Calculated properties

[rev-vdW-DF2] MoO2I2 adsorbed on Mo(110) precovered with 10.7 NH per nm², 1.12 nm² cell (remark: this method missed its lab check on clean surfaces; the layer rearranges into a higher form than its reference, and a lower one may exist): adsorption energy E_ads (negative = bound) = -3.00 eV